DFT (PBEsol) gives a neutral missing iron atom in tetragonal In$_{2}$FeS$_{4}$ (#121) (cell size N$_{atoms}$ = 35) an average DOS within approximately ±0.4 eV of the Fermi level of 0.277 states/eV per atom, an electron spin polarization in an energy window around E$_{F}$ of -65.13 %, a net μ$_{spin}$ per cell of 18 μ_B and a largest single-site spin moment (m$_{max}$) of 3.301 μ_B. r2SCAN+SOC predicts that bismuth on the germanium site (next to 2 Ge and 2 Si) in orthorhombic Sn$_{2}$SiGe$_{3}$ (#25) (substituted fraction x = 1/12) has an average DOS within approximately ±0.4 eV of the Fermi level of 0.191 states/eV per atom. r2SCAN meta-GGA gives orthorhombic NiTa$_{2}$TiSi$_{4}$ (#25) (remark: doubtful: it relaxed to a cell whose proportions differ from the given one's by over 8%) an average DOS within approximately ±0.4 eV of the Fermi level of 0.489 states/eV per atom. DFT (PBEsol) predicts that V substituting for Hf (site 3 of 3) in Hf5TiC6 (P-3m1) (1 in 20) has an average DOS within approximately ±0.4 eV of the Fermi level of 0.178 states/eV per atom. r2SCAN meta-GGA gives Ag substituting for Cu in Sc4PtCu2Al (R-3m) (1 in 8) an average DOS within approximately ±0.4 eV of the Fermi level of 0.613 states/eV per atom. optB88-vdW gives Pd5HgSe (P4/mmm) an average DOS within approximately ±0.4 eV of the Fermi level of 0.392 states/eV per atom. r2SCAN meta-GGA gives Ta3Cu2 (I4/mmm) an average DOS within approximately ±0.4 eV of the Fermi level of 0.528 states/eV per atom. r2SCAN meta-GGA gives palladium on the copper site in rhombohedral Cu$_{2}$NiBa (#166) (substituted fraction x = 1/16) an average DOS within approximately ±0.4 eV of the Fermi level of 0.589 states/eV per atom. DFT (PBEsol) gives rhombohedral Pt$_{3}$ZnMgSi (#160) an average DOS within approximately ±0.4 eV of the Fermi level of 0.252 states/eV per atom and a ΔH$_{mix}$ relative to Mg$_{2}$Pt$_{3}$Si (R$\bar{3}$m) and Zn$_{2}$Pt$_{3}$Si (R$\bar{3}$m) of -14.59 meV atom⁻¹. DFT (PBEsol) predicts that Co4PdPt2Mn2 (C2/m) has an average DOS within approximately ±0.4 eV of the Fermi level of 1.308 states/eV per atom, an electron spin polarization in an energy window around E$_{F}$ of -18.09 %, a frequency of the highest optical mode at Γ in the computed cell of 266.9 cm-1, a largest single-site spin moment (m$_{max}$) of 3.135 μ_B and a ΔH$_{mix}$ relative to Co$_{4}$Pd$_{3}$Mn$_{2}$ (C2/m) and Co$_{4}$Pt$_{3}$Mn$_{2}$ (C2/m) of -4.466 meV atom⁻¹. vdW-DF3-opt2 predicts that a neutral native silicon interstitial in tetragonal GaBa$_{5}$Si$_{2}$ (#140) (cell size N$_{atoms}$ = 32) has an average DOS within approximately ±0.4 eV of the Fermi level of 0.839 states/eV per atom. HISS gives tetragonal Zn$_{4}$Pd$_{2}$Y (#136) an average DOS within approximately ±0.4 eV of the Fermi level of 0.288 states/eV per atom.